First-principles data

According to GGA-PBEsol, rhombohedral GdZnPO in R-3m, no. 166 (+1% uniaxial strain along [1-100]) has a strain averaged over the two transverse directions of -0.262 %. According to GGA-PBE, hexagonal HfMoN2 in P-6m2, no. 187 (-1% uniaxial strain along [1-100]) has a strain averaged over the two transverse directions of 0.233 %. According to GGA-PBEsol, VFeC in P3m1 (+0.8% uniaxial strain along [0001]) has a strain averaged over the two transverse directions of -0.207 %. At the GGA-PBEsol level, hexagonal CoCu in P6_3/mmc, no. 194 (+0.8% uniaxial strain along [1-100]) shows a strain averaged over the two transverse directions of -0.251 %. According to GGA-PBE, β-Ge3N4 in P63/m (-2% uniaxial strain along [0001]) has a strain averaged over the two transverse directions of 0.391 %. At the GGA-PBE level, L11 PtCu in R-3m (+1% uniaxial strain along [0001]) shows a strain averaged over the two transverse directions of -0.235 %. According to GGA-PBEsol, rhombohedral SnSi6C7 in R3m, no. 160 (+2.4% uniaxial strain along [0001]) has a strain averaged over the two transverse directions of -0.237 %. At the PBE+D3(BJ) level, t-barium tetrafluorostannate (+3% uniaxial strain along [110]) shows a strain averaged over the two transverse directions of -1.224 %. According to GGA-PBEsol, hexagonal mercury sulfide in P6_3mc, no. 186 (+2% uniaxial strain along [11-20]) has a strain averaged over the two transverse directions of -0.759 %. At the GGA-PBEsol level, rhombohedral Hf2Zr2C3N in R3m, no. 160 (+2% uniaxial strain along [0001]) shows a strain averaged over the two transverse directions of -0.405 %. According to GGA-PBEsol, tetragonal trimolybdenum phosphide in I-42m, no. 121 (-1.5% uniaxial strain along [001]) has a strain averaged over the two transverse directions of 0.478 %. At the GGA-PBE level, rhombohedral Hf4ZrC4O in R3m, no. 160 (-0.8% uniaxial strain along [1-100]) shows a strain averaged over the two transverse directions of 0.172 %. According to GGA-PBEsol, BaCl2 in P-62m (-3% uniaxial strain along [0001]) has a strain averaged over the two transverse directions of 0.885 %. According to LDA, trigonal Al2AsSb in P3m1, no. 156 (-1% uniaxial strain along [1-100]) has a strain averaged over the two transverse directions of 0.255 %. According to GGA-PBE, rhombohedral Ga3Al2PAs4 in R3m, no. 160 (-2% uniaxial strain along [0001]) has a strain averaged over the two transverse directions of 0.391 %. At the LDA level, hexagonal lithium zinc antimonide in P6_3mc, no. 186 (-1.2% uniaxial strain along [010]) shows a strain averaged over the two transverse directions of 0.336 %. According to GGA-PBEsol, MgTa2O6 in P42/mnm (+1.6% uniaxial strain along [001]) has a strain averaged over the two transverse directions of -0.467 %. According to GGA-PBE, tetragonal lanthanum aluminate in I4/mcm, no. 140 (-1.5% uniaxial strain along [001]) has a strain averaged over the two transverse directions of 0.441 %. At the PBE+D3(BJ) level, NbMoS4 in P-6m2 (+0.75% uniaxial strain along [11-20]) shows a strain averaged over the two transverse directions of -0.143 %. At the GGA-PBE level, hexagonal LaRu3Si2 in P6/mmm, no. 191 (-1.5% uniaxial strain along [0001]) shows a strain averaged over the two transverse directions of 0.739 %. According to GGA-PBE, BaPbTeSe in R3m (-0.5% uniaxial strain along [0001]) has a strain averaged over the two transverse directions of 0.176 %. According to LDA, Sr2HfNbO6 in P4/mmm (+2.25% uniaxial strain along [110]) has a strain averaged over the two transverse directions of -0.411 %. At the r²SCAN level, tetragonal CeCdCuO4 in I4mm, no. 107 (+0.5% uniaxial strain along [110]) shows a strain averaged over the two transverse directions of -0.135 %. According to PBE+D3(BJ), Ga4TeSe3 in P3m1 (-1.5% uniaxial strain along [1-100]) has a strain averaged over the two transverse directions of 0.363 %.